First-principles data

| Crystal | Space group | System | Functional | Remark | Result |
|---|---|---|---|---|---|
| rhombohedral Cd5 S1 Se2 Te2 | R3m | same cell size and shape as Hg$_5$SSe$_2$Te$_2$ | GGA-PBE | doubtful: the gap is so narrow that the bands may be crossed or inverted | theoretical minimum direct band gap 0.024 eV |
| orthorhombic Hf1 Nb3 O8 | Pmmm | (001) plane strained biaxially by +1.6% | r2SCAN meta-GGA | - | largest Hf–ligand distance in the first coordination shell 2.078 Å; ε$_⊥$ (normal to the (001) plane) -0.812 % |
| monoclinic ordered Ga$_{0.75}$Al$_{0.25}$N | Cm | 33% unlike-species pairs, Cm ordering | PET-MAD-S 1.6 (machine-learned potential) | - | E$_{form}$ -0.91 eV/atom |
| rhombohedral ordered In$_{0.25}$Ga$_{0.75}$P | R3m | - | PBE+D3(BJ) | - | cell volume per atom 21.7 Å3/atom |